Computed values

According to r²SCAN + Boltzmann transport with a constant mean free path, tetragonal Ga₂Hf (I4₁/amd, no. 141) (geometry optimized at the r²SCAN level) (remark: not checked against measurements) has a transverse Lorentz-force magnetoresistance Δρ/ρ (mean over three axes, B × MFP = 100 T nm) of 3.2 %, a transverse Lorentz-force magnetoresistance Δρ/ρ (mean over three axes, B × MFP = 1000 T nm) of 58 %, an orbital contribution to the longitudinal magnetoresistance at Bλ = 100 T nm, averaged over x, y and z of 1.4 % and an orbital contribution to the longitudinal magnetoresistance at Bλ = 1000 T nm, averaged over x, y and z of 25 %.
At the r²SCAN+rVV10//rev-vdW-DF2 level, the elementary step SiH₄* + * → SiH₃* + H* on tetragonal MoSi₂(112) with Si termination (remark: the same calculation in rev-vdW-DF2 missed its lab check) shows an activation energy from the adsorbed reactant of 0.39 eV and a transition-state energy referenced to the vapour-phase reactant of 0.16 eV.